According to WC, L12 FePd3 (Pm-3m) (at 2.5 GPa) has a N(E) within ~0.2 eV of EF of 0.721 states/eV per atom, a spin polarization near the Fermi level of -43.33 % and a largest local spin magnetic moment μ_spin of 3.368 Bohr magnetons. Measurements on FePd3 (AuCu3 type, Pm-3m) at ambient pressure find an ordered moment of 2.73 μB (for Fe, literature value, atomic order possibly incomplete).

According to LDA, CGeTi₂ MAX phase has a N(E) within ~0.2 eV of EF of 0.407 states/eV per atom.

At the r²SCAN level, TiFe2Al (P4/mmm) shows a N(E) within ~0.2 eV of EF of 0.927 states/eV per atom, a mean Fermi velocity ⟨vF⟩ of 1.987 10⁵ m/s, a spin polarization near the Fermi level of -76.39 % and a largest local spin magnetic moment μ_spin of 0.551 Bohr magnetons.

At the TM level, MnSe₃V (P2₁/m) (+2.25% (001) biaxial strain) shows a N(E) within ~0.2 eV of EF of 0.388 states/eV per atom and a largest local spin magnetic moment μ_spin of 3.553 Bohr magnetons.

At the LAK level, AlRu₂Ti (P4/mmm) shows a N(E) within ~0.2 eV of EF of 0.577 states/eV per atom and a mean Fermi velocity ⟨vF⟩ of 3.964 10⁵ m/s.

According to r²SCAN, B₆LaY₂ (R3̄m) ((0001) biaxial strain, ε∥ = +3%, ε⊥ = 0) has a N(E) within ~0.2 eV of EF of 0.415 states/eV per atom and a mean biaxial stress (tension positive) of 5.059 GPa.

At the PBEsol level, CsCl-type AgCd (+1.5% (001) biaxial strain) shows a N(E) within ~0.2 eV of EF of 0.253 states/eV per atom, a mean Fermi velocity ⟨vF⟩ of 15.20 10⁵ m/s and a mean biaxial stress (tension positive) of -0.020 GPa.

At the PBEsol level, NiAu5 (C2/m) shows a N(E) within ~0.2 eV of EF of 0.455 states/eV per atom.

At the r²SCAN level, TiMoCo6 (P-6m2) (-2% biaxial strain in the (0001) plane) shows a N(E) within ~0.2 eV of EF of 0.763 states/eV per atom, a strain energy per atom of 16.65 meV per atom and a mean biaxial stress (tension positive) of -12.23 GPa.

According to PBEsol, O₄PtTi (P2/m) has a N(E) within ~0.2 eV of EF of 0.110 states/eV per atom, an isotropic shear modulus μ (Hill approximation) of 66.45 GPa, a VRH-averaged elastic modulus E of 183.0 GPa, a Poisson's ratio (Hill) of 0.377, a longitudinal sound speed in the polycrystalline material of 6.488 km s⁻¹ and an aggregate shear-wave velocity VS of 2.882 km s⁻¹.

According to mTASK, Mn4N (Pm-3m) (+1.6% uniaxial strain along [111]) has a N(E) within ~0.2 eV of EF of 0.704 states/eV per atom, a spin polarization near the Fermi level of -0.29 % and a largest local spin magnetic moment μ_spin of 3.864 Bohr magnetons. In the lab, unstrained Mn4N (ε, Pm-3m) shows an ordered moment of 3.53 μB (for Mn, 300 K, corner site Mn I (0,0,0), neutron diffraction).

According to PBEsol, Ir₂NiSe₄ (C2/m) (-2.4% uniaxial deformation along [001]) has a N(E) within ~0.2 eV of EF of 0.681 states/eV per atom, a strain energy per atom of 3.053 meV per atom and a uniaxial tensile stress (negative in compression) of -2.370 GPa.

At the v2-sregTM level, IrRu₇W₂ (P3m1) shows a N(E) within ~0.2 eV of EF of 0.835 states/eV per atom.

According to vdW-DF3-opt2, HfN₂SiZr₄ (P6̄m2) (with the lattice vectors of Ti₄HfSiN₂) has a N(E) within ~0.2 eV of EF of 0.486 states/eV per atom.

According to SG4, ScSeY (P4/nmm) (with the lattice vectors of YScTe) has a N(E) within ~0.2 eV of EF of 1.032 states/eV per atom, an isotropic shear modulus μ (Hill approximation) of 28.05 GPa, a VRH-averaged elastic modulus E of 67.77 GPa, a C11 of 64.01 GPa, a C12 of 35.82 GPa and a C13 of 18.21 GPa.

At the PBEsol level, Ge₄NiPd₅ (Pm) (+1.5% uniaxial deformation along [100]) shows a N(E) within ~0.2 eV of EF of 0.220 states/eV per atom, a strain energy per atom of 0.776 meV per atom and a uniaxial tensile stress (negative in compression) of 1.217 GPa.

According to LDA, AsHgP (C2) (-3.6% uniaxial deformation along [010]) has a N(E) within ~0.2 eV of EF of 0.216 states/eV per atom.

According to r²SCAN, GaNV₃ (Cmcm) has a N(E) within ~0.2 eV of EF of 0.742 states/eV per atom.

According to r2SCAN+rVV10, NbS₆Sn₂ (R3̄) has a N(E) within ~0.2 eV of EF of 0.252 states/eV per atom.

According to PBEsol, RhSn (C2/m) has a N(E) within ~0.2 eV of EF of 0.265 states/eV per atom, a mean Fermi velocity ⟨vF⟩ of 4.439 10⁵ m/s and a total-energy difference E − E_P213 of 59.44 meV per atom.

According to r2SCAN+SOC, BiVF6 (Fm-3m) (remark: doubtful: the average over energy may be far from the value at the Fermi level itself, and can even change the other way) has a N(E) within ~0.2 eV of EF of 1.002 states/eV per atom.

According to SOGGA, HfSe (P6₃/mmc) has a N(E) within ~0.2 eV of EF of 0.294 states/eV per atom, an isotropic shear modulus μ (Hill approximation) of 97.79 GPa, a VRH-averaged elastic modulus E of 239.4 GPa, a C11 of 225.6 GPa, a C12 of 94.12 GPa and a C13 of 97.60 GPa.

According to optPBE-vdW, Al₅N₂Sb₃ (Cm) has a N(E) within ~0.2 eV of EF of 0.229 states/eV per atom.

At the r²SCAN level, B₂Ir₂Pb (I4/mmm) (remark: doubtful) shows a N(E) within ~0.2 eV of EF of 0.465 states/eV per atom.

According to r2SCAN+D3(BJ), manganese disulfide (MnS₂) (Fmm2) has a N(E) within ~0.2 eV of EF of 0.328 states/eV per atom, a mean Fermi velocity ⟨vF⟩ of 3.929 10⁵ m/s, a spin polarization near the Fermi level of 97.37 % and a largest local spin magnetic moment μ_spin of 3.362 Bohr magnetons. Experiment gives MnS2 (Pa-3) an ordered moment of 5 μB (for Mn, 4.2 K).

According to r2SCAN-L, Ge₂NiSi₂Ti₃ (Pmm2) has a N(E) within ~0.2 eV of EF of 0.522 states/eV per atom.

At the LDA level, BaHfO₆Ti₂ (P4/mmm) shows a N(E) within ~0.2 eV of EF of 0.461 states/eV per atom.

According to PBEsol+SOC, Li₂O₃Ta (Immm) has a N(E) within ~0.2 eV of EF of 0.193 states/eV per atom.

At the r2SCAN+rVV10 level, AsSc₄SnTe₂ (P2/m) (with the lattice vectors of Sc₄GeAsTe₂) shows a N(E) within ~0.2 eV of EF of 0.325 states/eV per atom.

At the PBEsol level, Ge₃S₄Sn (Pmmm) shows a N(E) within ~0.2 eV of EF of 0.036 states/eV per atom.

According to HSEsol, BaCu₂Pt₃ (P6/mmm) has a N(E) within ~0.2 eV of EF of 0.212 states/eV per atom, an isotropic shear modulus μ (Hill approximation) of 68.15 GPa, a VRH-averaged elastic modulus E of 176.8 GPa, a C11 of 241.3 GPa, a C12 of 102.5 GPa and a C13 of 90.52 GPa.

According to r2SCAN-L, Co₂FeNPt (P4/mmm) (-2% (001) biaxial strain) has a N(E) within ~0.2 eV of EF of 0.598 states/eV per atom, a spin polarization near the Fermi level of -54.93 % and a largest local spin magnetic moment μ_spin of 2.749 Bohr magnetons.